Simulation summary

Task: estimate the RPBE on r2SCAN geometries result for tin impurity atoms dissolved in Ti₅Si₃ (P6₃/mcm) (rich conditions defined by equilibrium with the elemental solids or by vacancy formation energies falling to zero, other intermetallic or compound phases disregarded) (remark: the same calculation in r2SCAN missed its lab check; this route is in doubt).
Answer: Ti-rich equilibrium activation enthalpy of diffusion via V_Ti, with its most stable site as the zero of energy 7.33 eV and equilibrium activation energy for diffusion by the Ti vacancy mechanism, relative to its most stable site (Si-rich limit) 3.51 eV

Task: estimate the r2SCAN meta-GGA result for ruthenium impurity atoms dissolved in TiN (Fm-3m) (rich conditions defined by equilibrium with the elemental solids or by vacancy formation energies falling to zero, other intermetallic or compound phases disregarded) (remark: this method missed its lab check).
Answer: Ti-rich equilibrium activation enthalpy of diffusion via V_Ti, with its most stable site as the zero of energy 5.55 eV, equilibrium activation energy for diffusion by the N vacancy mechanism, relative to its most stable site (Ti-rich limit) 4.00 eV, equilibrium activation energy for diffusion by the Ti vacancy mechanism, relative to its most stable site (N-rich limit) 3.34 eV and N-rich equilibrium activation enthalpy of diffusion via V_N, with its most stable site as the zero of energy 10.64 eV